Simulation summary

Crystal	Space group	System	Method	Result
ruthenium nickel silicide (RuNiSi2)	-	(110)-cut slab, about 8 Å thick, with V for the outermost Ru	PBEsol	E_vac − EF 4.48 eV
ordered TiSi0.5Ge0.5	C2/m	-	LDA	density of states N(E) averaged over approximately EF ± 0.2 eV 0.558 states/eV per atom
strontium titanium telluride (SrTiTe3)	P63/mmc	-	r2SCAN	volume per atom 31.5 Å³ per atom
Ag3Ca3PAs2	P3	neutral V_Ca, 27-atom cell	PBEsol	average outward relaxation of the first-neighbor shell around the defect -0.038 angstrom; maximum host-atom displacement 0.126 angstrom